## beta′-AgZn in Pm-3m
PBEsol results
calculated density: 9.486 g cm⁻³
mean nearest-neighbor separation: 2.701 Å
cell parameter a: 3.118 Å
minimum nearest-neighbour distance for Ag: 2.701 Å
measured: a = 3.162 Å (CsCl type (B2))

## wurtzite copper(I) iodide
r2SCAN results
calculated density: 5.798 g cm⁻³
mean nearest-neighbor separation: 2.603 Å
cell parameter a: 4.244 Å
unit-cell parameter c: 6.994 Å
average distance from the I site to its 4 nearest neighbors: 2.607 Å
measured: a = 4.31 Å (wurtzite, 298 K); CuI (F-43m): density 5.63 g/cm³ (298 K)

## cubic lutetium dihydride, -0.75% biaxial strain parallel to (110)
r2SCAN results
calculated density: 9.553 g cm⁻³
mean nearest-neighbor separation: 2.150 Å
shortest bond length from Lu to its first coordination sphere: 2.150 Å
maximum first-shell Lu–neighbour separation r_max: 2.158 Å
lattice strain perpendicular to the (110) planes: 0.369 %
measured: unstrained LuH2 (fluorite, Fm-3m): density 9.22 g/cm³

## W₈CoPtSi₂ (tungsten cobalt platinum silicide) in P422, no. 89
PBEsol results
calculated density: 16.88 g cm⁻³
mean nearest-neighbor separation: 2.502 Å
cell parameter a: 5.984 Å
unit-cell parameter c: 4.894 Å
average distance from the Pt site to its 10 nearest neighbors: 2.574 Å

## ordered Ge₀.₂₅Si₀.₇₅O₂ in P2/m, no. 10
PBE results
calculated density: 4.663 g cm⁻³
mean nearest-neighbor separation: 1.802 Å
cell parameter a: 4.293 Å
lattice parameter b: 2.744 Å
unit-cell parameter c: 8.612 Å
lattice parameter β (conventional cell): 90.28 deg

## B3 aluminum phosphide, uniaxially strained by -0.75% along [001]
LDA results
calculated density: 2.393 g cm⁻³
mean nearest-neighbor separation: 2.355 Å
shortest bond length from Al to its first coordination sphere: 2.355 Å
maximum first-shell Al–neighbour separation r_max: 2.355 Å
mean strain normal to the load axis: 0.259 %
measured: unstrained AlP (cubic, F-43m): density 2.4 g/cm³ (300 K)

## Hf4Co7Ge6 in Im-3m
PBE results
calculated density: 10.74 g cm⁻³
mean nearest-neighbor separation: 2.513 Å
cell parameter a: 7.847 Å
average distance from the Hf site to its 12 nearest neighbors: 2.800 Å

## cesium azide (CsN₃) in P4/mmm, no. 123
PBEsol results
calculated density: 3.297 g cm⁻³
mean nearest-neighbor separation: 1.699 Å
cell parameter a: 3.947 Å
unit-cell parameter c: 5.657 Å
average distance from the Cs site to its 8 nearest neighbors: 3.238 Å
measured: CsN3 (I4/mcm): density 3.5 g/cm³ (approximate)